First-principles data

[LAK on r2SCAN geometries] amorphous Ga-Zn oxide (Ga:Zn = 1:5), Ga atom (bonded to 4 O at 1.78 to 1.96 Å), defect-free, quenched sample 1 (remark: such values missed their lab check; a learned potential made the glass): quadrupole coupling C_Q of ⁷¹Ga = 28.5 MHz
[RPBE//rev-vdW-DF2] CH2CHCHCH2 adsorbed on Si-terminated tetragonal MoSi2(112) (remark: the same calculation in rev-vdW-DF2 missed its lab check): adsorption energy (negative if bound) = -1.43 eV, formation energy (against CH4(g) and H2(g)) = 3.64 eV